Calculated properties

## bare siloxane-terminated α-quartz SiO2(0001), reaction AlMe3 → AlMe2* + Me* (dissociative adsorption), 1.44 nm² supercell
HSE06-D3(BJ)//r2SCAN+rVV10 results
remark: not checked against measurements
reactant E_ad (negative for exothermic adsorption): -0.62 eV